Calculated properties

Q: What does r2SCAN ΔSCF on r2SCAN+rVV10 geometries give for an O atom (in C2F3O2; bonded to C, and to Zr of the surface) of reacted CF3COOH (split into C2F3O2 (on Zr) and H (on O)) on (-111)-oriented monoclinic ZrO2 after surface hydroxylation (4.5 × 10¹⁴ OH/cm² in bridging sites) (adsorbed at an areal density of 0.75/nm²) (remark: its lab check passed, but had no case like this; other products may be lower)?
A: The binding energy Eb of the oxygen 1s level with respect to the vacuum level of the surface without adsorbates (calibrated to one measured line) is 537.08 eV, the O 1s chemical shift referenced to the substrate's own O 1s line is 2.42 eV, the initial-state component of the O 1s binding energy shift with respect to the substrate line is 1.19 eV and the core-hole screening contribution to the O 1s BE shift relative to the substrate signal is 1.23 eV.

Q: What does DD-PBE0 give for F_i in a-In-Ga-Zn-O (In:Ga:Zn = 4:1:1) (site where it relaxes to a fluoride ion in the -1 charge state, d(F–In) = 2.11, 2.15, 2.64 Å, EF = EC, μ_F = ½E(F2)) (remark: a learned potential made the glass; not checked against measurements; one site in one model)?
A: The formation energy in charge state -1 is -3.36 eV.

Task: estimate the LAK result for TiSi2-type TiGe2 (axes labelled so that c > b > a) (remark: not checked against measurements).
Answer: G/A (ballistic) across (111) 0.545 ×10¹⁵ S/m² and ⟨G/A⟩ in the ballistic limit, averaged over all plane normals 0.532 ×10¹⁵ S/m²

Q: What does HSE06 hybrid DFT give for Pca21-phase Hf0.5Zr0.5O2 doped with 6.25% Al and 6.25% Sc (cation-site basis) and containing 3.12% compensating O vacancies (O-site basis) (zero pressure, one Hf14Zr14Al2Sc2O62 SQS) (remark: a more distorted form of the stress-free polar phase is lower)?
A: The mean static dielectric constant at fixed strain is 28.3, the static dielectric tensor component ε11 at fixed strain, with 1 along the long axis a is 20.0, the static dielectric tensor component ε22 at constant strain is 26.9 and the static relative permittivity εr along the polar c-axis at constant strain is 38.1.

Task: estimate the r2SCAN ΔSCF result for a Zn atom (neighbours O at 1.85, 1.96, 1.98 and 2.33 Å; nearest metal In at 2.70 Å; 2.7 Å from the defect) at an O vacancy (charge +2; the missing O was bonded to 3 In and 1 Zn; nearest metals In at 2.4 Å, In at 2.5 Å, Zn at 2.7 Å, In at 2.9 Å and Zn at 3.1 Å) in a-InGaZnO (In:Ga:Zn = 5:1:6) (remark: not checked against measurements; a learned potential made the glass; without the cell's charged background, about 0.2 eV higher per unit of positive charge).
Answer: Zn 2p binding energy relative to the average for zinc in the defect-free film 0.62 eV

Q: What does HSE06 ΔSCF on r2SCAN+rVV10 geometries give for a Cl atom (bonded to Al; accepting 2 H bonds from O) of intact adsorbed AlCl on hydroxylated α-Al2O3(0001), with 15.3 bridging OH per nm² (coverage 0.73 per nm²) (remark: not checked against measurements; partly dissociated, with a bond stretched by over 18%)?
A: The core-level Cl 2p3/2 binding-energy shift (relative to Cl bonded to Al in gaseous aluminium monochloride) is -3.87 eV.

Task: estimate the transition-state theory on r2SCAN+rVV10 result for the reaction Si-C + H2 → Si-H + H-C of one molecule with one Si-C bond in amorphous SiOCN network in which 11% of the atoms are hydrogen (simulation cell Si40O40N18C10H14) (at one 1.83 Å bond picked as typical, with the attacked Si bonded to 1 O, 1 N and 2 C, and the leaving C to 4 Si at angles of 105°, 107° and 117° to the bond) (remark: not checked against measurements; the glass is a bond-switching model; other bonds change too; may be several orders of magnitude too high; no tunnelling or back reaction).
Answer: log10 of the first-order rate constant in s⁻¹ at 25 °C for a molecule adjacent to the bond -46.2 and log₁₀ of the pseudo-first-order rate constant per bond in s⁻¹, in equilibrium with gas at 1 bar and 25 °C -47.9

Task: estimate the B3LYP-D4/C-PCM with no outer waters result for aqueous [Au(C2H9N2)(OH)]⁺ (linear, singlet, ligand bound by 1 amine N, protonated at amine N; ligand, in any protonation state: ethylenediamine).
Answer: Au–N_amine bond distance 2.077 Å and Au–OH distance 2.011 Å

Q: What does r2SCAN with HSE06 band edges + a polaron self-interaction correction give for Zr replacing Ta in ferroelectric LiTaO3 (space group R3c, no. 161) (under the most favourable growth conditions for the dopant, Δμ_Zr = -9.04 eV and Δμ_Ta = -8.51 eV relative to the elemental phases) (remark: not checked against measurements)?
A: The formation energy (charge 0, Fermi level at VBM) is 2.12 eV.

Q: What does PBE0-D3(BJ)//ωB97X-D3(BJ) give for the gas-phase dissociative electron attachment e⁻ + RuMeF2 → RuF2⁻ + CH3 (remark: not checked against measurements)?
A: The minimum energy thermochemically required for the reaction at 0 K is 0.19 eV.

Task: estimate the HSE06-D3//r2SCAN+rVV10 result for bis(N,N'-diisopropylacetamidinato)cobalt adsorbed on α-cristobalite SiO2(101) with 4.9 single silanols per nm² (undissociated, 0.61 molecules/nm²) (remark: the same calculation in r2SCAN+rVV10 missed its lab check).
Answer: adsorption energy (negative if bound) -1.25 eV

Q: What does HSE06 hybrid DFT give for oxygen vacancy in 2:1:2 amorphous In-Ga-Zn oxide (In:Ga:Zn cation ratio) (sample #7, 161 atoms) (remark: a learned potential made the glass; not checked against measurements; the highest saddle's energy is only estimated)?
A: The long-range migration enthalpy Em from the ground-state site, q = +2 is 1.27 eV.

Task: estimate the DFT (PBEsol) result for Zn solute at the bcc Mo Σ5 (001) twist grain boundary (solute concentration at the boundary of 1 atom/0.99 nm²) (remark: only its sign in r2SCAN was checked against measurements).
Answer: solute-induced change in the work of separation per solute atom in the Rice-Wang model, solute staying where cleavage leaves it (negative = embrittling) -1.07 eV

Q: What does r2SCAN with semicore states give for a Zn atom (bonded to 4 O at 1.92 to 2.04 Å) in a-InGaZnO (In:Ga:Zn = 1:3:2) (quenched structure 7, no defects) (remark: such values missed their lab check; a learned potential made the glass)?
A: The C_Q(⁶⁷Zn) is 18.7 MHz.

Q: What does PBEsol on r2SCAN+rVV10 geometries give for Er_Al substitutional defect at the 180° DW on (10-10) in wz-AlN (zigzag IDB* wall, defect charge q = 0, A_wall = 93 Å² per defect, flat-wall switching path) (remark: not checked against measurements)?
A: The energy barrier for the DW to step through the point defect, easy direction of motion is 2.970 eV, the migration barrier for the domain-wall step through the defect, harder direction is 3.088 eV, the overall migration barrier of the domain wall past the defect in the easier direction is 3.039 eV, the overall migration barrier of the domain wall past the defect in the harder direction is 3.088 eV and the clean-wall barrier for an equal wall area is 2.868 eV.

Task: estimate the r2SCAN+rVV10 result for one He atom in amorphous GeS2 (at one cell's lowest site, centred 3.11 Å from the nearest atom of the undisturbed glass, closest contact He to S 3.15 Å) (remark: not checked against measurements; a learned potential made the glass).
Answer: solution energy E_sol (gas-phase reference, negative = bound) 0.00 eV and ZPE correction to E_sol 0.02 eV

Task: estimate the r2SCAN-D4//PBE0-D3(BJ) result for the gas-phase reaction [Mg(NEt2)2]2 → 2 Mg(NEt2)2 (remark: not checked against measurements).
Answer: dissociation enthalpy (T = 298 K) 224.6 kJ mol⁻¹

Q: What does DFT (PBEsol) give for an adatom of copper on the C2/m CuAl(11-1) surface with aluminum as the topmost layer (lowest-energy p(1×1) displacement pattern found for the top atoms, Miller indices for β = 125°) (remark: the same calculation in r2SCAN missed its lab check on pure metals' adatoms; its lowest form is Cu on Al's site plus Al adatom; a lower form of the defect may exist; this form of the face wouldn't be stable in equilibrium; the path runs obliquely to this direction)?
A: The migration energy barrier in the [1-10] direction is 0.68 eV, the Q∥ (E_f + Em) for diffusion parallel to [1-10], stoichiometric crystal at 300 °C is 1.16 eV, the ETS − E(lowest metastable state) on the migration path along [1-10] is 0.49 eV, the migration energy Em for motion across [1-10] is 0.68 eV, the Arrhenius activation energy for diffusion (formation + migration) at right angles to [1-10], stoichiometric material at 300 °C is 1.16 eV and the migration energy perpendicular to [1-10] referenced to the lowest metastable state on the path is 0.49 eV.

Task: estimate the harmonic transition-state theory on optB88-vdW//rev-vdW-DF2 result for the reaction Mo(N(CH3)2)(NH)* → Mo(HN(CH3)2)N* on Mo/N-terminated β-Mo2N(001) (remark: the same calculation in rev-vdW-DF2 missed its lab check on barriers).
Answer: log10 of the forward rate constant in s⁻¹ at 200 °C -8.8, log10 of the forward rate constant in s⁻¹ at 300 °C -4.8 and log10 of the forward rate constant in s⁻¹ at 400 °C -1.9

Q: What does LAK on r2SCAN geometries give for an O atom (bonded to 2 In and 1 Ga; 2.71 Å from the defect) at an O vacancy holding one H (charge +1; as H on metal; the missing O was bonded to 1 In and 2 Ga; nearest metals Ga at 1.8 Å, Ga at 2.2 Å, In at 2.5 Å, Ga at 2.8 Å and In at 3.6 Å) in amorphous In-Ga-O with In:Ga = 1:1 (remark: such values missed their lab check; a learned potential made the glass)?
A: The NQCC C_Q for ¹⁷O is 4.93 MHz.

Q: What does ωB97M-V/SMD//B3LYP-D4 give for the Si(OH)3-GeH3 cluster model of SiGe at the second transition state of silicon–germanium bond scission by HF2⁻ in aqueous medium (3 further explicit waters, etchant at 1 mol/L, associative path; at this point: Si-Ge breaks and H transfer)?
A: The Wiberg bond order (WBO) of the silicon–germanium bond to the leaving group is 0.30, the intrinsic atomic orbital partial charge on the central silicon atom is 1.88 e and the charge of the departing Ge atom in the intrinsic atomic orbital basis is -0.33 e.

Q: What does B2GP-PLYP-D3(BJ)//ωB97X-D3(BJ) give for gaseous OsF2⁺ (sextet, cation of: osmium difluoride)?
A: The electronic energy difference E(quartet) − E(sextet) is 0.30 eV.

Q: What does ωB97M-V//ωB97X-D3(BJ) give for the SiI3 + F channel of gas-phase SiFI3 dissociation (remark: not checked against measurements)?
A: The BDE(0 K) is 6.18 eV.

Task: estimate the RPBE//rev-vdW-DF2 result for CH3CH(OH)CH2NCH2 adsorbed on Ni-terminated δ-Ni2Si(100) (axes b < a < c) (remark: the same calculation in rev-vdW-DF2 missed its lab check).
Answer: adsorption energy E_ads (negative = bound) -0.75 eV and E_f (vs. CH4(g), NH3(g), H2O(g), H2(g)) 5.00 eV

Task: estimate the r2SCAN meta-GGA result for heavily aluminum-doped 3C-SiC (F-43m, doping concentration 1.8×10²¹ cm⁻³, 3.7% Si-site substitution) (periodic dopants in the neutral charge state, lattice vectors of the r2SCAN-relaxed undoped host, spin-orbit effects omitted) (remark: not checked against measurements).
Answer: zone-folding-corrected Fermi velocity ratio vF(doped)/vF(undoped band) 0.91, retained spectral weight (unfolded band, Fermi surface) 85 %, Al character of the band at the Fermi surface 3.5 % and host band weight on the substitution site before doping (at the Fermi surface) 1.0 %

Task: estimate the optB88-vdW//rev-vdW-DF2 result for the reaction Ru(EtCp)(dmpd)* + O* → Ru(CH3C(CH2)CHC(CH2)CH2)(EtCp)* + OH* on Ru(10-15) (dmpd: 2,4-dimethylpentadienyl) (remark: the same calculation in rev-vdW-DF2 missed its lab check; the barrier may be too low, as DFT didn't follow the whole path; the barrier may be far too high, as the path may not begin at the reactant's lowest pose).
Answer: activation energy relative to the separately adsorbed reactants 2.34 eV

Task: estimate the B2GP-PLYP-D3(BJ)//ωB97X-D3(BJ) result for the gas-phase dissociation HtBu-amd → (CH3)3CNHC(CH2)NC(CH3)3 + H (parent molecule: N,N'-di-tert-butylacetamidine) (remark: not checked against measurements).
Answer: BDE(0 K) 4.05 eV

Q: What does PBE0-D3(BJ) give for the gas-phase reaction GaF3 + H2O → GaF2(OH) + HF (remark: not checked against measurements; the saddle lies below the separated products; the reactants first form a complex; the barrier from the reactants' complex may be much higher)?
A: The ΔH^‡ at 298 K for one step, referenced to isolated reactants is -36.0 kJ mol⁻¹ and the ΔS‡ (298 K, 1 bar), one step, relative to separated reactants is -137 J/(mol K).

Task: estimate the HSE06 hybrid DFT result for a vacancy on the Hf sublattice in baddeleyite-type HfO2 (charge +1, spin 1/2, about C1 symmetry, nucleus: O with 3 Hf at 2.08 to 2.19 Å and 1 O at 2.19 Å, 2.19 Å from the atom with the most spin) (remark: a lower, rearranged state exists; the state is in doubt).
Answer: a_iso(¹⁷O) -56.7 MHz, axial component of the ¹⁷O hyperfine tensor, (A∥ − A_iso)/2 -48.8 MHz, ¹⁷O NQCC -5.34 MHz, ηQ 0.43, Voronoi spin population of the atom 0.299 electrons and local s-channel spin population (PAW-sphere projection) 0.009 electrons

Q: What does RPBE on rescaled r2SCAN geometries give for an unsupported (110) film with a thickness of 1.17 nm, made of Ta (space group Im-3m, no. 229) (slab of 5 atomic layers, ordered Cl adlayer (6.5 atoms/nm²) on the top surface, 300 K, transport along [1-1-1]) (remark: not checked against measurements)?
A: The ballistic conductance per unit width for a Fermi level shift of -0.2 eV is 17.5 G₀/nm, the ballistic conductance per unit width for a Fermi level shift of -0.1 eV is 16.5 G₀/nm, the ballistic conductance per unit width for a Fermi level shift of +0.1 eV is 15.6 G₀/nm and the ballistic conductance per unit width for a Fermi level shift of +0.2 eV is 14.8 G₀/nm.

Q: What does CCSD(T)//ωB97X-D3(BJ) give for the gas-phase dissociative ionization e⁻ + ZrMe → Zr⁺ + CH3 + 2 e⁻ (remark: not checked against measurements; a ground state's spin is unsure; spin-contaminated; an atom's spin-orbit lowering may be too small)?
A: The minimum energy thermochemically required for the reaction at 0 K is 9.19 eV.

Task: estimate the r2SCAN ΔSCF on r2SCAN+rVV10 geometries result for a Si atom (bonded to 2 H and 2 Si) of gaseous trisilane (Si3H8) (one molecule in free space).
Answer: binding energy Eb of the silicon 2p3/2 level with respect to the vacuum level on a scale anchored to one measured peak 106.17 eV, ΔEB(Si 2p3/2) relative to Si bound to 4 H in SiH4(g) -0.93 eV, Si 2p3/2 binding-energy shift excluding final-state relaxation, relative to Si coordinated to 4 H in gaseous SiH4 0.04 eV and Si 2p3/2 BE shift due to final-state effects, referenced to Si with 4 bonded H neighbors in SiH4 vapor -0.97 eV